DFT results

optB88-vdW gives Ni6Pd3Fe2Mn [Pm, no. 6] a magnetic moment per atom of 1.17 μB per atom.

r2SCAN gives ordered Ga0.8Al0.2As0.4Sb0.6 [R3m, no. 160] a density of states N(E) averaged over approximately EF ± 0.4 eV of 0.024 states/eV per atom.

PBEsol predicts that Pb substituting for In (site 1 of 3) in In3Ga2AlN6 [Cm] (1 in 9) has a theoretical widest band gap in the vicinity of the Fermi level of 0.450 eV and a theoretical ε(lowest unoccupied) − ε(highest occupied) of 0.000 eV.

PBE predicts that Ni substituting for Pd in FePd [R-3m] (6.25% Ni) has a density of states N(E) averaged over approximately EF ± 0.4 eV of 0.932 states/eV per atom, a spin polarisation near the Fermi level of -64.03 %, a cell spin magnetic moment of 51.15 μB and a highest spin moment of any atom of 2.885 μB.

PBEsol gives N substituting for O (site 3 of 3) in Ta2O5 [Cmmm] (20% N) (remark: doubtful) a cell spin magnetic moment of 0.143 μB and a highest spin moment of any atom of 0.074 μB.

r2SCAN predicts that a neutral missing O atom (VO) (site 2 of 4) in ordered Mg2Hf0.5Ti0.5O4 [P222_1, no. 17] (supercell size: 28 atoms, reference: pure elements) has an E_f of 6.94 eV.

PET-MAD-S 1.6 (machine-learned potential) gives the (001) surface of rock-salt BaS [Fm-3m] (9.6 Å film) a surface energy γ of 0.39 J m⁻².

PBE predicts that a (110) film of Nb (about 9 Å thick, with Mo for the outermost Nb) has a density of states N(E) averaged over approximately EF ± 0.2 eV of 0.949 states/eV per atom.